First-principles data

At the PBE+D3(BJ) level, a neutral Se vacancy (V<sub>Se</sub>) in MoSSe [P-3m1, #164] (calculated in a cell of 24 atoms) (remark: doubtful) shows a net spin magnetisation per cell of 0.124 Bohr magnetons and a maximum local spin moment of 0.039 Bohr magnetons. At the GGA-PBE level, Cd substituting for Al (Cd<sub>Al</sub>) (6-fold site) in Al<sub>2</sub>YSc<sub>3</sub>N<sub>6</sub> [C2, #5] (1/6 substitution) (remark: doubtful: the moment doesn't fit the electron count, so bands are partly filled on this k-mesh) shows a net spin magnetisation per cell of 0.777 Bohr magnetons and a maximum local spin moment of 0.121 Bohr magnetons.